Simulation summary

PBEsol predicts that CdS7Zn6 (R3m) has a calculated band gap of 1.57 eV. rev-vdW-DF2 predicts that Ba3S8Si2Sr (C2) has a calculated band gap of 3.05 eV.